{"compound": "Hf2ZrN", "space_group": "Cmmm, No. 65", "method": "r²SCAN+SOC", "density of states within about 0.4 eV of the Fermi level [states/eV per atom]": 0.492}
{"compound": "NpAlGa", "space_group": "P6/mmm", "system": "2 + 2 superlattice", "method": "HSE12s", "density of states within about 0.4 eV of the Fermi level [states/eV per atom]": 0.573, "spin polarisation near the Fermi level [%]": 23.14, "largest spin moment on one atom [μB]": 3.768}
{"compound": "Hf4Au2AlIn", "space_group": "P4/mmm, No. 123", "system": "1 + 1 superlattice", "method": "SOGGA", "density of states within about 0.4 eV of the Fermi level [states/eV per atom]": 0.813}
{"compound": "RuNiAu2", "space_group": "P4mm", "method": "v2-sregTM", "density of states within about 0.4 eV of the Fermi level [states/eV per atom]": 1.006}
{"compound": "Ga2B2P3Sb", "space_group": "P3m1, No. 156", "method": "PBEsol", "density of states within about 0.4 eV of the Fermi level [states/eV per atom]": 0.206}
{"compound": "Hf2O", "space_group": "P-3m1, No. 164", "method": "LDA", "density of states within about 0.4 eV of the Fermi level [states/eV per atom]": 0.272}
{"compound": "Sc4Te2SeS", "space_group": "R3m, No. 160", "system": "1 + 1 superlattice", "method": "HLE17", "density of states within about 0.4 eV of the Fermi level [states/eV per atom]": 0.593}
{"compound": "TiPdNiAl", "space_group": "F-43m, No. 216", "method": "PBEsol", "density of states within about 0.4 eV of the Fermi level [states/eV per atom]": 0.775}